{"compound": "rhombohedral ZnCuPdSr", "space_group": "R3m", "method": "DFT (PBEsol)", "second-order elastic constant C13 [GPa]": 23.44, "second-order elastic constant C33 [GPa]": 82.44, "second-order elastic constant C44 [GPa]": 15.05, "Poisson's ratio νH in the Hill approximation": 0.304, "longitudinal wave velocity of the polycrystalline aggregate [km s⁻¹]": 3.778, "vt (polycrystal) [km s⁻¹]": 2.006}
{"compound": "Ti2Ir2Co2CdGa", "space_group": "P-4m2", "system": "on the lattice of Ti2Ir2Co2ZnGa", "method": "r2SCAN meta-GGA", "second-order elastic constant C13 [GPa]": 226.4, "second-order elastic constant C33 [GPa]": 288.3, "second-order elastic constant C44 [GPa]": 130.7, "maximum atom-resolved spin moment [μB]": 1.115, "Poisson's ratio νH in the Hill approximation": 0.363, "longitudinal wave velocity of the polycrystalline aggregate [km s⁻¹]": 5.335}
{"compound": "tetragonal Pd6IrCr", "space_group": "P4/mmm", "method": "DFT (PBEsol)", "remark": "doubtful", "second-order elastic constant C13 [GPa]": 176.5, "second-order elastic constant C33 [GPa]": 274.4, "second-order elastic constant C44 [GPa]": 113.6, "maximum atom-resolved spin moment [μB]": 2.950, "Poisson's ratio νH in the Hill approximation": 0.329, "longitudinal wave velocity of the polycrystalline aggregate [km s⁻¹]": 5.023}
{"compound": "tetragonal Y2Mg", "space_group": "I4/mmm", "system": "lattice parameters set to MgLa2 values", "method": "DFT (PBEsol)", "second-order elastic constant C13 [GPa]": 22.35, "second-order elastic constant C33 [GPa]": 40.56, "second-order elastic constant C44 [GPa]": 31.49, "Poisson's ratio νH in the Hill approximation": 0.215, "longitudinal wave velocity of the polycrystalline aggregate [km s⁻¹]": 3.943, "vt (polycrystal) [km s⁻¹]": 2.375}
{"compound": "tetragonal CuPd2Ta", "space_group": "I4/mmm", "method": "r2SCAN meta-GGA", "second-order elastic constant C13 [GPa]": 173.4, "second-order elastic constant C33 [GPa]": 328.9, "second-order elastic constant C44 [GPa]": 101.7, "Poisson's ratio νH in the Hill approximation": 0.345}
{"compound": "hexagonal AlPtMn", "space_group": "P6_3/mmc", "method": "r2SCAN meta-GGA", "second-order elastic constant C13 [GPa]": 81.77, "second-order elastic constant C33 [GPa]": 234.7, "second-order elastic constant C44 [GPa]": 35.26, "maximum atom-resolved spin moment [μB]": 3.929, "Poisson's ratio νH in the Hill approximation": 0.335, "longitudinal wave velocity of the polycrystalline aggregate [km s⁻¹]": 4.742}
{"compound": "ZrFe2Sb", "space_group": "P63/mmc", "method": "r2SCAN meta-GGA", "remark": "not the ground state", "second-order elastic constant C13 [GPa]": 57.00, "second-order elastic constant C33 [GPa]": 223.3, "second-order elastic constant C44 [GPa]": 46.78, "maximum atom-resolved spin moment [μB]": 2.563, "Poisson's ratio νH in the Hill approximation": 0.345, "longitudinal wave velocity of the polycrystalline aggregate [km s⁻¹]": 4.635}
{"compound": "tetragonal Ca2KCsAs2", "space_group": "P4mm", "method": "LDA+SOC", "second-order elastic constant C13 [GPa]": 18.23, "second-order elastic constant C33 [GPa]": 41.62, "second-order elastic constant C44 [GPa]": 3.42, "Poisson's ratio νH in the Hill approximation": 0.339, "longitudinal wave velocity of the polycrystalline aggregate [km s⁻¹]": 3.328, "vt (polycrystal) [km s⁻¹]": 1.641}
{"compound": "1T-TiSeS", "space_group": "P3m1", "method": "rev-vdW-DF2", "second-order elastic constant C13 [GPa]": 12.18, "second-order elastic constant C33 [GPa]": 43.58, "second-order elastic constant C44 [GPa]": 15.00, "Poisson's ratio νH in the Hill approximation": 0.215}
{"compound": "tetragonal zinc(II) sulfide (ZnS)", "space_group": "P4_2/mnm", "method": "DFT (PBEsol)", "second-order elastic constant C13 [GPa]": 55.82, "second-order elastic constant C33 [GPa]": 138.4, "second-order elastic constant C44 [GPa]": 26.34, "G_VRH [GPa]": 22.82, "Young's modulus (Voigt–Reuss–Hill average) [GPa]": 61.96, "measured": "ZnS (F-43m): Young's modulus 74.5 GPa (Cleartran grade); ZnS (β, F-43m): shear modulus 31.2 GPa"}
{"compound": "rhombohedral GaTi2N", "space_group": "R-3m", "method": "DFT (PBEsol)", "second-order elastic constant C13 [GPa]": 100.9, "second-order elastic constant C33 [GPa]": 294.4, "second-order elastic constant C44 [GPa]": 101.7, "Poisson's ratio νH in the Hill approximation": 0.243, "longitudinal wave velocity of the polycrystalline aggregate [km s⁻¹]": 7.208, "vt (polycrystal) [km s⁻¹]": 4.199}
{"compound": "tetragonal Ga2ZnTi", "space_group": "P4/mmm", "method": "HSE03", "second-order elastic constant C13 [GPa]": 60.93, "second-order elastic constant C33 [GPa]": 222.6, "second-order elastic constant C44 [GPa]": 65.02, "Poisson's ratio νH in the Hill approximation": 0.231, "longitudinal wave velocity of the polycrystalline aggregate [km s⁻¹]": 5.485, "vt (polycrystal) [km s⁻¹]": 3.243}
{"compound": "CaCrF6", "space_group": "R-3", "method": "DFT (PBEsol)", "second-order elastic constant C13 [GPa]": 5.45, "second-order elastic constant C33 [GPa]": 33.19, "second-order elastic constant C44 [GPa]": 19.00, "maximum atom-resolved spin moment [μB]": 1.688, "Poisson's ratio νH in the Hill approximation": -0.101, "longitudinal wave velocity of the polycrystalline aggregate [km s⁻¹]": 2.985}
{"compound": "Co3Pt4Cu5", "space_group": "P3m1", "method": "r2SCAN meta-GGA", "second-order elastic constant C13 [GPa]": 123.1, "second-order elastic constant C33 [GPa]": 304.6, "second-order elastic constant C44 [GPa]": 38.91, "maximum atom-resolved spin moment [μB]": 2.097, "Poisson's ratio νH in the Hill approximation": 0.346, "longitudinal wave velocity of the polycrystalline aggregate [km s⁻¹]": 4.675}
{"compound": "trigonal GeSi4C5", "space_group": "P3m1", "method": "r2SCAN meta-GGA", "second-order elastic constant C13 [GPa]": 52.35, "second-order elastic constant C33 [GPa]": 550.8, "second-order elastic constant C44 [GPa]": 164.7, "Poisson's ratio νH in the Hill approximation": 0.161, "HV (empirical estimate) [GPa]": 29.10, "longitudinal wave velocity of the polycrystalline aggregate [km s⁻¹]": 11.17}
{"compound": "trigonal SrGe2Te3", "space_group": "P-3m1", "method": "DFT (PBEsol)", "second-order elastic constant C13 [GPa]": 35.80, "second-order elastic constant C33 [GPa]": 82.44, "second-order elastic constant C44 [GPa]": 48.28, "Poisson's ratio νH in the Hill approximation": 0.225, "longitudinal wave velocity of the polycrystalline aggregate [km s⁻¹]": 3.944, "vt (polycrystal) [km s⁻¹]": 2.349}